formula  case  theory  remark  result
XeF2 adsorbed on the clean β-Si3N4(0001) surface  coverage 0.67 per nm², reacted: split into Xe (on Si) and 2 × F (on Si), 2 Xe-F bonds opened  r2SCAN+rVV10  the surface is metastable, as it has a lower form  Bader charge of the adsorbate, summed over its original atoms -1.63 e; change in vacuum level on adsorption -0.09 eV; adsorbate spin magnetic moment from Hirshfeld partitioning (absolute value) 0.00 μ_B
F2/Si(111):CH3, with each top-layer Si bonded to a single CH3  coverage 0.87 per nm², reacted: split into CH3F (with CH3 from the surface, unbound) and F (on Si), 1 F-F bond opened  r2SCAN+rVV10  -  Bader charge of the adsorbate, summed over its original atoms -1.57 e; change in vacuum level on adsorption 0.10 eV
HBr adsorbed on bare ZrN(100)  coverage 0.73 per nm², reacted: split into Br (on Zr) and H (on Zr), 1 Br-H bond opened  r2SCAN+rVV10  the program warned about an electronic state  Bader charge of the adsorbate, summed over its original atoms -1.35 e; adsorption-induced work function change 1.25 eV